Calculated properties

G0W0 with the Wannier-Mott model (from r²SCAN) run on Rb₄Au₃Br in #63 (remark: with the binding by the Wannier-Mott model) finished: computed E_g^opt (G0W0+BSE) = 1.13 eV
G0W0 with the Bethe-Salpeter equation (from r²SCAN) run on BPH₄ in #38 finished: computed E_g^opt (G0W0+BSE) = 6.10 eV, lowest direct exciton energy (G0W0+BSE) = 6.18 eV, computed exciton binding energy E_b accounted for in the optical band gap = 1.05 eV